Calculated properties

the aqueous reaction HF + Y(OH)2(OY(OH)2(H2O))(H2O) → YF(OH)2(H2O) + Y(OH)3(H2O), undissociated molecules at 1 mol/L in pure water, no explicit solvent; LC-ωPBE-D3(BJ)/SMD//B3LYP-D4 (remark: checked against only a few measurements; the continuum hydrates HF too weakly); free-energy change ΔG from reactants to products at 25 °C -28.8 kJ/mol
reaction Ti(N(CH3)2)2Cl* → Ti(N(CH3)2)Cl* + N(CH3)2* on Al-terminated Al3Ti(110); RPBE//rev-vdW-DF2; activation energy (E_a) relative to the adsorbed reactant state 0.74 eV
Mn substituting for Ni at the (110) twin boundary in MnP-type NiSi, 2.94 solute atoms per nm²; r2SCAN + Landauer transport (remark: this method missed its lab check on pure metals' clean boundaries; the functionals differ widely on the added resistance; what a magnetic solute adds depends strongly on the functional; the functionals differ on the solute's moment; may not be converged); spin-up specific resistance 2.67 fΩ m²; spin-down areal resistance 2.89 fΩ m²
interstitial Ru in organosilicate glass (SiCOH) with a CH3/Si ratio of 2/3, charge -1, mean over cells' lowest sites; r2SCAN (remark: this method missed its lab check; the glass is a bond-switching model); separation of the ruthenium atom from its closest neighbor 1.55 angstrom
OH-terminated α-cristobalite SiO₂(101) with 4.9 single Si-OH groups per nm², band of the rock of NH2 bonded to Hf (one mode per cell) at the reacting site after the step O-HfCl3* + NH3 → O-HfCl2(NH2)* + HCl (earlier: HfCl4 binds at O-H and loses Cl as HCl), 1.6 nm² cell; r2SCAN+rVV10 (remark: not checked against measurements; the product may have lower forms); infrared intensity I_⊥ (per cell, field perpendicular to the surface plane) 0.6 km/mol
monoclinic HfO₂ [No. 14], phosphorus at the hafnium position (P(Hf)), in its lowest form at each charge; HSE06 (remark: not checked against measurements); minimum principal component of the elastic dipole tensor, charge state +1, Fermi level at the valence band maximum (positive for expansion) -12.1 eV; second-largest principal value of the elastic dipole tensor P_ij at q = +1 with the Fermi level at the valence band edge (positive sign for expansion) 7.7 eV; P_1 in the +1 charge state for E_F = E_v (elastic dipole principal values ordered P_1 ≥ P_2 ≥ P_3, positive for dilatation of the crystal) 13.4 eV
non-crystalline In–Ga–Zn oxide with [In]:[Ga]:[Zn] = 5:1:3, O atom (neighbours Zn at 1.91 Å (which has 4 O), Zn at 1.99 Å (5 O), In at 2.13 Å (5 O), Zn at 2.35 Å (5 O)), defect-free, quenched sample 2, 1 eV broadening, energy scale calibrated to ZnO's measured peak; LAK with a full core hole on r2SCAN geometries (remark: such values missed their lab check; a learned potential made the glass); oxygen K-edge XAS onset (0.25 Mb cross-section threshold) 531.37 eV; centroid energy of the O K-edge absorption spectrum between 528 and 548 eV 538.24 eV; photon energy at the only peak of the oxygen K-edge X-ray absorption spectrum 534.3 eV
tetragonal NTi₂ [No. 136], gold at the titanium position (Au(Ti)), rich limits set by the pure elements or spontaneous vacancies, ignoring other compounds; optB86b-vdW on r2SCAN geometries (remark: not checked against measurements); defect formation energy of dissolved Au, Ti-rich chemical potentials, bulk Au reference 3.93 eV; defect formation energy of dissolved Au, N-rich chemical potentials, bulk Au reference 1.75 eV
monoclinic (P21/c) HfO2 with La on 6.25% of the cation sites and compensating vacancies on 1.56% of the O sites, stress-free, one quasi-random Hf30La2O63 cell; r2SCAN+rVV10; Bader charge of La (average) 2.13 e; Bader charge of Hf (average) 2.72 e; Bader charge of O (average) -1.36 e
CuAu-type In₀.₅Ga₀.₅As, tin at the indium position (Sn(In)), In and Ga in alternate (001) planes (the real alloy is mostly random), charge +1, atom: Ga with 4 As at 2.47 to 2.52 Å, 4.2 Å from the defect; r2SCAN ΔSCF (remark: such values missed their lab check, which had only other elements; one k-point can split like atoms by about 0.3 eV); Ga 2p core-level shift relative to the perfect crystal 0.25 eV; Ga 2p initial-state CLS vs. defect-free bulk 0.25 eV; screening contribution to the Ga 2p binding-energy shift with respect to the pristine crystal 0.00 eV
isolated system of one neutral gallium atom and one neutral barium atom, lowest electronic state found; scalar-relativistic r2SCAN; highest occupied molecular orbital (HOMO) energy at r = 1.3 Å -3.12 eV; highest occupied molecular orbital (HOMO) energy at r = 1.4 Å -3.08 eV; highest occupied molecular orbital (HOMO) energy at r = 1.5 Å -3.01 eV; highest occupied molecular orbital (HOMO) energy at r = 1.6 Å -2.92 eV; highest occupied molecular orbital (HOMO) energy at r = 1.8 Å -2.69 eV; highest occupied molecular orbital (HOMO) energy at r = 2 Å -2.46 eV
the gas-phase dissociative electron attachment e⁻ + SeCl(NCO) → SeCl + NCO⁻; r2SCAN-D4//ωB97X-D3(BJ) (remark: not checked against measurements); thermochemical threshold at 0 K -0.95 eV
Ru(cyclo[C(CHCH3)CHCHCHCH]) adsorbed on Al-terminated RuAl(100) precovered with 7.4 Al per nm², 1.07 nm² cell; rev-vdW-DF2; net charge of the adsorbed species by Bader analysis -3.12 e; adsorbate-induced work function change -0.49 eV; highest adsorbate normal-mode frequency (harmonic approximation) 3154 cm^-1
the gas-phase dissociative electron attachment e⁻ + HMe-amd → CH3NCCH3 + NHMe⁻, parent molecule: N,N'-dimethylacetamidine; CCSD(T)//ωB97X-D3(BJ) (remark: not checked against measurements); thermochemical threshold at 0 K 3.44 eV
bixbyite In₂O₃ [No. 206], arsenic at the indium position (As(In)), S6-symmetric In site, charge +2, no free-carrier scattering; r2SCAN + T-matrix and Boltzmann transport (remark: this method missed its lab check on dopants that give free carriers; the defect's scattering is probably a little low); defect concentration at which κ_latt(300 K) is 10% below its defect-free value 1.3e+20 per cm³
gas-phase electron-impact dissociative ionization ScH₂(NH₂) + e⁻ → H⁺ + ScH(NH₂) + 2e⁻; PBE0-D3(BJ)//ωB97X-D3(BJ) (remark: not checked against measurements); thermochemical threshold at 0 K 16.62 eV